Simulation summary

Gd2SnS5 (gadolinium tin sulfide) [Pbam] / r2SCAN shifted to the HSE06 gap / refractive index along the a axis at 589 nm 3.36 / index of refraction along b at a wavelength of 589 nm 3.30 / refractive index at 589 nm for light polarized along c 3.15